Computed values

* interstitial molecular O2 in amorphous In-Ga-Zn-O with In:Ga:Zn of 4:2:3, at a site beside a void where it rests at charge 0 as a triplet O2 molecule, with O bonded to Zn at 2.35 Å, and O bonded to Zn at 2.41 Å: HISS (remark: a learned potential made the glass; not checked against measurements, and a related check on crystals missed; one site in one model) correlation energy U 0.80 eV